Crystal; Symmetry; System; Theory; Remark; Result
TaGeSi; P3212; -; isotropic Eliashberg theory in r2SCAN; -; r2SCAN superconducting transition temperature from isotropic Eliashberg theory 4.6 K
Ga4GeSb2Te; I-42m; -; DFT-HSE06; -; heat of formation -0.25 eV per atom
CsFeF3; C2/c; -; r2SCAN+U; -; incompressibility 57 GPa
Cd2TeSe; P-4m2; gap: G0W0, wavelength: 589, thickness: 500; r2SCAN with spin-orbit coupling, by independent particles and with the shift to G0W0's gap, where absorption reaches 1 per μm; -; absorption onset (α = 1 μm⁻¹) with SOC 1.47 eV
La2I3Cl3; P-6; -; DFT-r2SCAN; -; "theoretical density 4.87 g cm⁻³; E_hull (compound itself excluded from the hull) 24 meV per atom; E_coh 4.20 eV per atom"
(131) Zr3ZnO surface; Cmcm; -; DFT-r2SCAN; -; surface energy 1.80 J m-2
Al2BiAs; I-42d; pair: As Bi; a learned potential, in random cells that it relaxed and DFT didn't; -; ordering energy from a machine-learning potential, with cells relaxed by the potential rather than by DFT 17 meV per atom
(11-29) MgHfBr6 surface; R3; -; r2SCAN+U; -; surface energy 0.13 J m-2
ScInS3; Cmc2_1; -; r2SCAN+rVV10; -; net magnetic moment μ 0.00 μ_B/atom
I-Cu2WS4; -; -; vdW-DF-cx; -; heat of formation -0.44 eV per atom
Fe6Al2C; P4/mmm; -; DFT-r2SCAN; the magnetic order is undecided; net magnetic moment μ 0.62 μ_B/atom
Pd2Zn; Pnma; spin-orbit: if heavy; DFT-r2SCAN; -; line resistivity at 8 nm linewidth and 300 K (square cross-section, r2SCAN with any spin-orbit coupling correction) 12.5 uOhm cm
cristobalite-type BAsO4; I-4; temperature: 300; DFT-HSE06; -; κ_L along c at 300 K (HSE06, phonon BTE) 34.11 W/m·K
(121) orthorhombic perovskite CaZrS3 surface; -; -; r2SCAN+rVV10; -; surface energy 0.84 J m-2
Sr3Y2Ge3O12 garnet; -; -; r2SCAN with independent particles and HSE06's gap; -; "Abbe number 51.7; spread in the absorption edge across light polarizations 0.00 eV; IPA optical dielectric constant 3.18; maximum theoretical power conversion efficiency (PCE) of a solar absorber layer 500 nm thick 0.0 %; α at λ = 589 nm 0.00 per μm"
Y12Pd6Al; Im-3; -; DFT-r2SCAN; -; net magnetic moment μ 0.00 μ_B/atom